Simulation summary

Compound & Symmetry & System & Theory & Result \\
\hline
PbBrI & R3m & - & rev-vdW-DF2 & lattice parameter a 4.499 Å; unit-cell parameter c 20.08 Å; ρ 5.858 g/cm³; mean nearest-neighbor separation 3.129 Å; mean interlayer d-spacing 6.694 Å \\
Ti2AuCu intermetallic & P4mm & Zr at the Ti position (next to 2 Au, 4 Cu and 8 Ti), 25% Zr doping & DFT (PBEsol) & lattice parameter a 3.244 Å; unit-cell parameter c 6.038 Å; mean dopant-site bond length (CN = 14) 2.955 Å; relative change in mean atomic volume 5.054 % \\
ZnSnO3 (zinc metastannate) & C2/m & - & DFT (PBE) & lattice parameter a 11.42 Å; unit-cell edge length b 3.256 Å; unit-cell parameter c 8.430 Å; lattice parameter β (conventional cell) 114.7 ° \\
AlCuGeSe4 & I-4 & Zn at the Al position, 1 of 5 replaced & DFT (PBEsol) & lattice parameter a 5.435 Å; unit-cell parameter c 10.71 Å; mean dopant-site bond length (CN = 4) 2.441 Å; relative change in mean atomic volume -0.535 % \\